orthorhombic BaPbRa in #62
functional: r2SCAN+rVV10
mass density: 6.84 g/cc
cohesive energy Ec: 3.03 eV per atom

tetragonal Ba₂O₆TaY
functional: r²SCAN
mass density: 7.05 g/cc
signed distance to the hull of all other phases (positive above): -85 meV atom⁻¹
cohesive energy Ec: 6.80 eV per atom